1. clean (110)-oriented InP surface, reaction Si2H6(g) → SiH3* + SiH3* (dissociative adsorption; SiH3 goes to the In atom and SiH3 to the P atom) at two bonded surface atoms (bare In and bare P), 1.47 nm² surface cell: r²SCAN+rVV10 length of the new Si-In bond in the product 2.58 Å, length of the new Si-P bond in the product 2.23 Å